{"formula": "Ag2HgSiSe2S2(100) slab", "sg": "#5", "case": "terminated by a half layer of Ag over Se, from the bulk band edges", "xc": "HSE", "electron affinity χ [eV]": 4.23}
{"formula": "Ca3Ge2As4(10-1) slab", "sg": "#14", "case": "terminated by Ge over Ge and CaAs2, from the bulk band edges", "xc": "HSE", "electron affinity χ [eV]": 3.16}
{"formula": "CaCl2", "sg": "P42/mnm", "case": "(100) surface, ending in Cl over Ca, from the bulk band edges", "xc": "r²SCAN+rVV10", "electron affinity χ [eV]": 2.38}
{"formula": "Sr4Nb2O9(0001) slab", "sg": "#176", "case": "terminated by a half layer of Sr over 3 O, from the bulk band edges", "xc": "r²SCAN", "electron affinity χ [eV]": -0.45}
{"formula": "Cs3CdCl5", "sg": "I4/mcm", "case": "(101) surface, ending in half a plane of Cl over Cs, from the bulk band edges", "xc": "HSE", "electron affinity χ [eV]": 2.29}
{"formula": "Pb2O3", "sg": "P21/c", "case": "(10-1) surface, ending in O over O and O, from the bulk band edges", "xc": "r²SCAN", "electron affinity χ [eV]": 4.72}
{"formula": "Sr2BN2I(210) slab", "sg": "#11", "case": "terminated by 2 N over SrN2, from the bulk band edges", "xc": "HSE", "electron affinity χ [eV]": 1.34}
{"formula": "SrPt2S4", "sg": "P21/m", "case": "(100) surface, ending in Sr over 2 S, from the bulk band edges", "xc": "r²SCAN", "electron affinity χ [eV]": 3.65}
{"formula": "Y3Cu3Sb4(211) slab", "sg": "#220", "case": "terminated by Sb over Y, from the bulk band edges", "xc": "HSE", "electron affinity χ [eV]": 3.62}
{"formula": "ordered Ga0.25Al1.75O3(01-12) slab", "sg": "#148", "case": "terminated by a half layer of O over 4 O and 4 Al, from the bulk band edges", "xc": "r²SCAN", "electron affinity χ [eV]": 2.42}
{"formula": "BeCdSi2As4", "sg": "I-4", "case": "(110) surface, ending in As over BeSi, from the bulk band edges", "xc": "HSE", "electron affinity χ [eV]": 3.79}
{"formula": "K2NiO2(001) slab", "sg": "#139", "case": "terminated by K over O, from the bulk band edges", "xc": "r²SCAN+U", "electron affinity χ [eV]": 1.11}
{"formula": "MgHgCd2S4", "sg": "I-42m", "case": "(110) surface, ending in MgHgS2 over Cd2S2, from the bulk band edges", "xc": "r²SCAN+rVV10", "electron affinity χ [eV]": 4.70}
{"formula": "La3MgAlS7(10-10) slab", "sg": "#173", "case": "terminated by a half layer of Mg over S, from the bulk band edges", "xc": "r²SCAN", "electron affinity χ [eV]": 2.31}
{"formula": "AgMg2GaTe4(110) slab", "sg": "#121", "case": "terminated by Te over 2 Mg, from the bulk band edges", "xc": "HSE", "electron affinity χ [eV]": 3.76}
{"formula": "NbRuSb half-Heusler(100) slab", "case": "terminated by a half layer of Ru over NbSb, from the bulk band edges", "xc": "HSE", "electron affinity χ [eV]": 3.39}
{"formula": "K3Os(SO2)(CN)4·H2O", "sg": "P-1", "case": "(001) surface, ending in 2 K over 2 N, from the bulk band edges", "xc": "r²SCAN+rVV10", "electron affinity χ [eV]": 2.05}
{"formula": "alpha-BaZn2As2(001) slab", "sg": "#62", "case": "terminated by As over Zn, from the bulk band edges", "xc": "r²SCAN", "electron affinity χ [eV]": 3.85}
{"formula": "KPrF4(001) slab", "sg": "#62", "case": "terminated by K over F, from the bulk band edges", "xc": "HSE", "remark": "4f levels left out", "electron affinity χ [eV]": -1.20}
{"formula": "Ba3V2O7(001) slab", "sg": "#139", "case": "terminated by BaO over VO2, from the bulk band edges", "xc": "r²SCAN+U", "remark": "The ionisation energy lies outside the usual range, so it may be wrong", "electron affinity χ [eV]": 0.96}
{"formula": "Zr(C2O4)(OH)2", "sg": "C2/c", "case": "(11-1) surface, ending in H over O, from the bulk band edges", "xc": "HSE", "electron affinity χ [eV]": 3.23}
{"formula": "AgCrF4", "sg": "P21/c", "case": "(100) surface, ending in half a plane of Ag over F, from the bulk band edges", "xc": "HSE", "electron affinity χ [eV]": 2.64}
{"formula": "Ba(NO3)Cl(001) slab", "sg": "#62", "case": "terminated by Cl over Ba, from the bulk band edges", "xc": "HSE", "electron affinity χ [eV]": 2.95}
{"formula": "V3AsTe3", "sg": "P63/m", "case": "(10-10) surface, ending in Te over V, from the bulk band edges", "xc": "HSE", "electron affinity χ [eV]": 5.19}